Computed values

When a Zn atom (bonded to 4 O at 1.89 to 2.03 Å) in amorphous InGaZnO4 of low density (4.75 g/cm³) (defect-free, quenched sample 2) is calculated with HSE06 on r2SCAN geometries (remark: such values missed their lab check; a learned potential made the glass; the sign means little, as η is near 1), the C_Q(⁶⁷Zn) is -20.1 MHz.